First-principles data

PdSe2O5 [#15], free carriers (electrons) / HSE06 + spin-orbit coupling / Seebeck coefficient α for a doping density of 1e+18/cm³ at 900 K: -740 uV/K / Seebeck coefficient α for a doping density of 1e+19/cm³ at 900 K: -542 uV/K / Seebeck coefficient α for a doping density of 1e+20/cm³ at 900 K: -343 uV/K / Seebeck coefficient α for a doping density of 1e+21/cm³ at 900 K: -144 uV/K
MgZnO2 [#33], positive charge carriers (holes) / r2SCAN + spin-orbit coupling / Seebeck coefficient α for a doping density of 1e+18/cm³ at 900 K: 868 uV/K / Seebeck coefficient α for a doping density of 1e+19/cm³ at 900 K: 669 uV/K / Seebeck coefficient α for a doping density of 1e+20/cm³ at 900 K: 471 uV/K / Seebeck coefficient α for a doping density of 1e+21/cm³ at 900 K: 274 uV/K
Ti2NiRuSb2 [#122], positive charge carriers (holes) / r2SCAN + spin-orbit coupling (remark: The undoped crystal's own electrons and holes change the coefficient by 10 μV/K or more up to 10¹⁹ per cm³ at 600 K and up to 10²⁰ at 900 K, and the second set's often at heavier doping and lower temperature too. Those values, of which some even have their sign reversed, hang on the gap, and on giving electrons and holes the same relaxation time. HSE06 gives these bands a gap of 0.75 eV) / Seebeck coefficient α for a doping density of 1e+18/cm³ at 900 K: -2 uV/K / Seebeck coefficient α for a doping density of 1e+19/cm³ at 900 K: 116 uV/K / Seebeck coefficient α for a doping density of 1e+20/cm³ at 900 K: 341 uV/K / Seebeck coefficient α for a doping density of 1e+21/cm³ at 900 K: 199 uV/K
Rb2Si2O5 [#15], positive charge carriers (holes) / HSE06 + spin-orbit coupling (remark: The holes are so heavy that they may hop rather than move in bands, which the calculation assumes) / Seebeck coefficient α for a doping density of 1e+18/cm³ at 900 K: 805 uV/K / Seebeck coefficient α for a doping density of 1e+19/cm³ at 900 K: 607 uV/K / Seebeck coefficient α for a doping density of 1e+20/cm³ at 900 K: 409 uV/K / Seebeck coefficient α for a doping density of 1e+21/cm³ at 900 K: 212 uV/K
TiO2-II, positive charge carriers (holes) / r2SCAN + spin-orbit coupling / Seebeck coefficient α for a doping density of 1e+18/cm³ at 900 K: 844 uV/K / Seebeck coefficient α for a doping density of 1e+19/cm³ at 900 K: 646 uV/K / Seebeck coefficient α for a doping density of 1e+20/cm³ at 900 K: 449 uV/K / Seebeck coefficient α for a doping density of 1e+21/cm³ at 900 K: 259 uV/K
C3H11AlOSi [#15], positive charge carriers (holes) / HSE06 + spin-orbit coupling (remark: The holes are so heavy that they may hop rather than move in bands, which the calculation assumes) / Seebeck coefficient α for a doping density of 1e+18/cm³ at 900 K: 779 uV/K / Seebeck coefficient α for a doping density of 1e+19/cm³ at 900 K: 580 uV/K / Seebeck coefficient α for a doping density of 1e+20/cm³ at 900 K: 381 uV/K / Seebeck coefficient α for a doping density of 1e+21/cm³ at 900 K: 178 uV/K
Zn3(BO3)2 [P-1], electrons / HSE06 + spin-orbit coupling / Seebeck coefficient α for a doping density of 1e+18/cm³ at 900 K: -537 uV/K / Seebeck coefficient α for a doping density of 1e+19/cm³ at 900 K: -341 uV/K / Seebeck coefficient α for a doping density of 1e+20/cm³ at 900 K: -159 uV/K
hexagonal Ge2Sb2Te5 [P-3m1], electrons / r2SCAN + spin-orbit coupling (remark: The undoped crystal's own electrons and holes change the coefficient by 10 μV/K or more up to 10¹⁹ per cm³ at 300 K, up to 10²⁰ at 600 K and up to 10²¹ at 900 K, and the second set's often at heavier doping and lower temperature too. Those values, of which some even have their sign reversed, hang on the gap, and on giving electrons and holes the same relaxation time. r2SCAN usually makes a gap too narrow. HSE06 gives these bands a gap of 0.09 eV) / Seebeck coefficient α for a doping density of 1e+18/cm³ at 900 K: -5 uV/K / Seebeck coefficient α for a doping density of 1e+19/cm³ at 900 K: -10 uV/K / Seebeck coefficient α for a doping density of 1e+20/cm³ at 900 K: -57 uV/K / Seebeck coefficient α for a doping density of 1e+21/cm³ at 900 K: -103 uV/K
PtSiSb [#61], free carriers (electrons) / r2SCAN + spin-orbit coupling (remark: The undoped crystal's own electrons and holes change the coefficient by 10 μV/K or more up to 10¹⁸ per cm³ at 300 K, up to 10²⁰ at 600 K and up to 10²⁰ at 900 K, and the second set's often at heavier doping and lower temperature too. Those values, of which some even have their sign reversed, hang on the gap, and on giving electrons and holes the same relaxation time. HSE06 gives these bands a gap of 0.40 eV) / Seebeck coefficient α for a doping density of 1e+18/cm³ at 900 K: 109 uV/K / Seebeck coefficient α for a doping density of 1e+19/cm³ at 900 K: 81 uV/K / Seebeck coefficient α for a doping density of 1e+20/cm³ at 900 K: -129 uV/K / Seebeck coefficient α for a doping density of 1e+21/cm³ at 900 K: -122 uV/K
Sr2H3I [#164], positive charge carriers (holes) / r2SCAN + spin-orbit coupling / Seebeck coefficient α for a doping density of 1e+18/cm³ at 900 K: 580 uV/K / Seebeck coefficient α for a doping density of 1e+19/cm³ at 900 K: 383 uV/K / Seebeck coefficient α for a doping density of 1e+20/cm³ at 900 K: 190 uV/K
BaAs2P [C2/m], electrons / HSE06 + spin-orbit coupling / Seebeck coefficient α for a doping density of 1e+18/cm³ at 900 K: -505 uV/K / Seebeck coefficient α for a doping density of 1e+19/cm³ at 900 K: -374 uV/K / Seebeck coefficient α for a doping density of 1e+20/cm³ at 900 K: -189 uV/K / Seebeck coefficient α for a doping density of 1e+21/cm³ at 900 K: -87 uV/K
W3MoTe2Se6 [P-6m2], electrons / HSE06 + spin-orbit coupling / Seebeck coefficient α for a doping density of 1e+18/cm³ at 900 K: -630 uV/K / Seebeck coefficient α for a doping density of 1e+19/cm³ at 900 K: -516 uV/K / Seebeck coefficient α for a doping density of 1e+20/cm³ at 900 K: -320 uV/K / Seebeck coefficient α for a doping density of 1e+21/cm³ at 900 K: -133 uV/K
BaHI [#129], free carriers (electrons) / r2SCAN + spin-orbit coupling / Seebeck coefficient α for a doping density of 1e+18/cm³ at 900 K: -552 uV/K / Seebeck coefficient α for a doping density of 1e+19/cm³ at 900 K: -355 uV/K / Seebeck coefficient α for a doping density of 1e+20/cm³ at 900 K: -172 uV/K
BaVO2(PO4) [#14], positive charge carriers (holes) / HSE06 + spin-orbit coupling (remark: The holes are so heavy that they may hop rather than move in bands, which the calculation assumes) / Seebeck coefficient α for a doping density of 1e+18/cm³ at 900 K: 804 uV/K / Seebeck coefficient α for a doping density of 1e+19/cm³ at 900 K: 606 uV/K / Seebeck coefficient α for a doping density of 1e+20/cm³ at 900 K: 408 uV/K / Seebeck coefficient α for a doping density of 1e+21/cm³ at 900 K: 215 uV/K
CdO [#186], free carriers (electrons) / r2SCAN + spin-orbit coupling (remark: The undoped crystal's own electrons and holes change the coefficient by 10 μV/K or more up to 10¹⁸ per cm³ at 300 K, up to 10¹⁹ at 600 K and up to 10¹⁹ at 900 K, and the second set's often at heavier doping and lower temperature too. Those values hang on the gap, and on giving electrons and holes the same relaxation time. r2SCAN usually makes a gap too narrow. HSE06 gives these bands a gap of 1.03 eV) / Seebeck coefficient α for a doping density of 1e+18/cm³ at 900 K: -95 uV/K / Seebeck coefficient α for a doping density of 1e+19/cm³ at 900 K: -101 uV/K
fluorite ZrO2, positive charge carriers (holes) / HSE06 + spin-orbit coupling / Seebeck coefficient α for a doping density of 1e+18/cm³ at 900 K: 773 uV/K / Seebeck coefficient α for a doping density of 1e+19/cm³ at 900 K: 575 uV/K / Seebeck coefficient α for a doping density of 1e+20/cm³ at 900 K: 378 uV/K / Seebeck coefficient α for a doping density of 1e+21/cm³ at 900 K: 191 uV/K
CaAl2Si2-type BaMg2As2, positive charge carriers (holes) / HSE06 + spin-orbit coupling / Seebeck coefficient α for a doping density of 1e+18/cm³ at 900 K: 664 uV/K / Seebeck coefficient α for a doping density of 1e+19/cm³ at 900 K: 467 uV/K / Seebeck coefficient α for a doping density of 1e+20/cm³ at 900 K: 277 uV/K / Seebeck coefficient α for a doping density of 1e+21/cm³ at 900 K: 130 uV/K
talc (Mg3Si4O10(OH)2) [#2], free carriers (electrons) / HSE06 + spin-orbit coupling / Seebeck coefficient α for a doping density of 1e+18/cm³ at 900 K: -544 uV/K / Seebeck coefficient α for a doping density of 1e+19/cm³ at 900 K: -348 uV/K / Seebeck coefficient α for a doping density of 1e+20/cm³ at 900 K: -165 uV/K
RbAuBr3 [C2/m], electrons / HSE06 + spin-orbit coupling / Seebeck coefficient α for a doping density of 1e+18/cm³ at 900 K: -305 uV/K / Seebeck coefficient α for a doping density of 1e+19/cm³ at 900 K: -356 uV/K / Seebeck coefficient α for a doping density of 1e+20/cm³ at 900 K: -171 uV/K / Seebeck coefficient α for a doping density of 1e+21/cm³ at 900 K: -55 uV/K
Ga2SiS [#122], positive charge carriers (holes) / HSE06 + spin-orbit coupling / Seebeck coefficient α for a doping density of 1e+18/cm³ at 900 K: 772 uV/K / Seebeck coefficient α for a doping density of 1e+19/cm³ at 900 K: 574 uV/K / Seebeck coefficient α for a doping density of 1e+20/cm³ at 900 K: 376 uV/K / Seebeck coefficient α for a doping density of 1e+21/cm³ at 900 K: 183 uV/K
CaAs [#189], positive charge carriers (holes) / HSE06 + spin-orbit coupling / Seebeck coefficient α for a doping density of 1e+18/cm³ at 900 K: -190 uV/K / Seebeck coefficient α for a doping density of 1e+19/cm³ at 900 K: -75 uV/K / Seebeck coefficient α for a doping density of 1e+20/cm³ at 900 K: 175 uV/K / Seebeck coefficient α for a doping density of 1e+21/cm³ at 900 K: 76 uV/K
Mg3In2Se6 [#146], positive charge carriers (holes) / r2SCAN + spin-orbit coupling / Seebeck coefficient α for a doping density of 1e+18/cm³ at 900 K: 703 uV/K / Seebeck coefficient α for a doping density of 1e+19/cm³ at 900 K: 505 uV/K / Seebeck coefficient α for a doping density of 1e+20/cm³ at 900 K: 309 uV/K / Seebeck coefficient α for a doping density of 1e+21/cm³ at 900 K: 123 uV/K
body-centered cubic Ag3PO4, free carriers (electrons) / r2SCAN + spin-orbit coupling (remark: The undoped crystal's own electrons and holes change the coefficient by 10 μV/K or more up to 10¹⁸ per cm³ at 600 K and up to 10¹⁹ at 900 K, and the second set's often at heavier doping and lower temperature too. Those values hang on the gap, and on giving electrons and holes the same relaxation time. r2SCAN usually makes a gap too narrow. HSE06 gives these bands a gap of 1.76 eV) / Seebeck coefficient α for a doping density of 1e+18/cm³ at 900 K: -249 uV/K / Seebeck coefficient α for a doping density of 1e+19/cm³ at 900 K: -284 uV/K / Seebeck coefficient α for a doping density of 1e+20/cm³ at 900 K: -146 uV/K
Sc3IrO6 [#148], free carriers (electrons) / HSE06 + spin-orbit coupling / Seebeck coefficient α for a doping density of 1e+18/cm³ at 900 K: -823 uV/K / Seebeck coefficient α for a doping density of 1e+19/cm³ at 900 K: -624 uV/K / Seebeck coefficient α for a doping density of 1e+20/cm³ at 900 K: -426 uV/K / Seebeck coefficient α for a doping density of 1e+21/cm³ at 900 K: -226 uV/K
K3Sb2(NO3)2F7 [#12], positive charge carriers (holes) / HSE06 + spin-orbit coupling (remark: The holes are so heavy that they may hop rather than move in bands, which the calculation assumes) / Seebeck coefficient α for a doping density of 1e+18/cm³ at 900 K: 796 uV/K / Seebeck coefficient α for a doping density of 1e+19/cm³ at 900 K: 598 uV/K / Seebeck coefficient α for a doping density of 1e+20/cm³ at 900 K: 399 uV/K / Seebeck coefficient α for a doping density of 1e+21/cm³ at 900 K: 200 uV/K
Zn2Sn2SbAs3 [#5], free carriers (electrons) / r2SCAN + spin-orbit coupling (remark: The undoped crystal's own electrons and holes change the coefficient by 10 μV/K or more up to 10¹⁸ per cm³ at 600 K and up to 10¹⁹ at 900 K, and the second set's often at heavier doping and lower temperature too. Those values hang on the gap, and on giving electrons and holes the same relaxation time. r2SCAN usually makes a gap too narrow. HSE06 gives these bands a gap of 0.46 eV) / Seebeck coefficient α for a doping density of 1e+18/cm³ at 900 K: -115 uV/K / Seebeck coefficient α for a doping density of 1e+19/cm³ at 900 K: -181 uV/K / Seebeck coefficient α for a doping density of 1e+20/cm³ at 900 K: -150 uV/K
ZnGa2O4 [Imma], holes / r2SCAN + spin-orbit coupling / Seebeck coefficient α for a doping density of 1e+18/cm³ at 900 K: 822 uV/K / Seebeck coefficient α for a doping density of 1e+19/cm³ at 900 K: 624 uV/K / Seebeck coefficient α for a doping density of 1e+20/cm³ at 900 K: 426 uV/K / Seebeck coefficient α for a doping density of 1e+21/cm³ at 900 K: 228 uV/K
Bi4Se3S3 [#26], positive charge carriers (holes) / r2SCAN + spin-orbit coupling (remark: The undoped crystal's own electrons and holes change the coefficient by 10 μV/K or more up to 10¹⁹ per cm³ at 900 K, and the second set's often at heavier doping and lower temperature too. Those values hang on the gap, and on giving electrons and holes the same relaxation time. r2SCAN usually makes a gap too narrow. HSE06 gives these bands a gap of 1.11 eV) / Seebeck coefficient α for a doping density of 1e+18/cm³ at 900 K: 83 uV/K / Seebeck coefficient α for a doping density of 1e+19/cm³ at 900 K: 484 uV/K / Seebeck coefficient α for a doping density of 1e+20/cm³ at 900 K: 313 uV/K / Seebeck coefficient α for a doping density of 1e+21/cm³ at 900 K: 153 uV/K
Cd5TeS4 [#160], positive charge carriers (holes) / r2SCAN + spin-orbit coupling (remark: The undoped crystal's own electrons and holes change the coefficient by 10 μV/K or more up to 10¹⁹ per cm³ at 300 K, up to 10¹⁹ at 600 K and up to 10²⁰ at 900 K, and the second set's often at heavier doping and lower temperature too. Those values, of which some even have their sign reversed, hang on the gap, and on giving electrons and holes the same relaxation time. r2SCAN can close a real gap. HSE06 gives these bands a gap of 0.31 eV) / Seebeck coefficient α for a doping density of 1e+18/cm³ at 900 K: -55 uV/K / Seebeck coefficient α for a doping density of 1e+19/cm³ at 900 K: -20 uV/K / Seebeck coefficient α for a doping density of 1e+20/cm³ at 900 K: 94 uV/K
Rb2AgTaS4 [#70], positive charge carriers (holes) / r2SCAN + spin-orbit coupling / Seebeck coefficient α for a doping density of 1e+18/cm³ at 900 K: 781 uV/K / Seebeck coefficient α for a doping density of 1e+19/cm³ at 900 K: 582 uV/K / Seebeck coefficient α for a doping density of 1e+20/cm³ at 900 K: 385 uV/K / Seebeck coefficient α for a doping density of 1e+21/cm³ at 900 K: 192 uV/K
CaNiF6 [#148], positive charge carriers (holes) / r2SCAN+U + spin-orbit coupling (remark: The holes are so heavy that they may hop rather than move in bands, which the calculation assumes) / Seebeck coefficient α for a doping density of 1e+18/cm³ at 900 K: 906 uV/K / Seebeck coefficient α for a doping density of 1e+19/cm³ at 900 K: 708 uV/K / Seebeck coefficient α for a doping density of 1e+20/cm³ at 900 K: 509 uV/K / Seebeck coefficient α for a doping density of 1e+21/cm³ at 900 K: 311 uV/K
ZnGaPS [R3m], holes / r2SCAN + spin-orbit coupling / Seebeck coefficient α for a doping density of 1e+18/cm³ at 900 K: 666 uV/K / Seebeck coefficient α for a doping density of 1e+19/cm³ at 900 K: 468 uV/K / Seebeck coefficient α for a doping density of 1e+20/cm³ at 900 K: 276 uV/K / Seebeck coefficient α for a doping density of 1e+21/cm³ at 900 K: 121 uV/K